First-principles data

crystal & system & theory & remark & saddle-point energy with respect to the gaseous reactant [eV] \\
\hline
reaction Ru(C2H5)Cp(CO)2* → Ru(C2H5)Cp(CO)* + CO* on Ru(10-15) precovered with 8.9 CO per nm² & lateral cell area: 1.69 nm² & RPBE//rev-vdW-DF2 & any barrier to entering the layer is left out & 2.47 \\